Formula; Space group; Case; Method; Remark; Result
Rb2AgCl7; C2/m; -; DFT (LDA); doubtful; harmonic average of the effective mass of holes over crystal directions 3.674 mₑ
P3 Pd4 Sb1 Sr2; P-4m2; neutral hydrogen interstitial defect, 30-site supercell; r2SCAN+SOC; -; DOS within ~0.4 eV of EF 0.429 states/eV per atom
(100) Ir8 Mg1 surface; I4/mmm; 8.2 Å slab; DFT-PBEsol; -; surface energy σ 3.29 J m⁻²
C3 W4; R-3m; -; MS-B86bl; -; DOS within ~0.4 eV of EF 0.487 states/eV per atom